MoSi$_2$ in I4/mmm, V$_\text{Mo}$ center by GGA-PBEsol (remark: the same calculation in r2SCAN missed its lab check on diffusion in compounds; uses lower magnetic states in which it wasn't relaxed; may not be converged with the cell's size) => effective defect formation energy in the stoichiometric compound at 300 °C 2.37 eV